clean AlN(10-10), reaction NH3(g) → NH2* + H* (dissociative adsorption; NH2 goes to the Al atom and H to the N atom) at two bonded surface atoms (bare Al and bare N), 1.23 nm² cell by r2SCAN+rVV10 -> length of the newly formed N-Al bond in the product 1.80 angstrom, length of the newly formed H-N bond in the product 1.02 angstrom